1. CaZrP2 (R3m), (11-20) surface, 7.6 Å film: SOGGA ionization energy 3.8 eV
2. PdSc2Si2, slab model of the (100) surface, about 13 Å thick, orientation given in the ordered crystal's axes, with lutetium in place of the outermost scandium: HISS calculated band gap 0.0 eV
3. InGaCrAlO6 (R3): LDA mean electron effective mass 0.41 m_e
4. HfSn3S3Se5 (P3m1), neutral Sn-on-Se antisite (site 3 of 5), 36-atom cell: rVV10 mean outward shift of the defect site's first shell of neighbours 0.264 Å, largest shift of a host atom 1.256 Å
5. Mo4MgCa3O16 (#5): MACE-MPA-0 (machine-learned potential) shear modulus (Hill average) 23.71 GPa, Young's modulus (Hill average) 65.24 GPa, highest zone-centre vibration of the computed cell 824.8 cm⁻¹, energy of mixing from MgMoO4 and CaMoO4 in the P2/c structure 15.57 meV/atom, Poisson's ratio (Hill average) 0.376, longitudinal speed of sound in a polycrystal 5.322 km/s
6. SnPbSSe (#8), arsenic-for-sulfur substitution (site 1 of 2), 1-in-9 replacement: optPBE-vdW (remark: doubtful: it includes the strain energy of another functional's geometry) substitution energy 1.4 eV
7. (100) InZnZr2 surface (#139), t_film = 10.8 Å: r²SCAN density of states within about 0.2 eV of the Fermi level 0.955 states/eV per atom
8. (0001) In2Ni2Mg3 surface (#166), t_film = 13.9 Å: r²SCAN density of states within about 0.2 eV of the Fermi level 0.369 states/eV per atom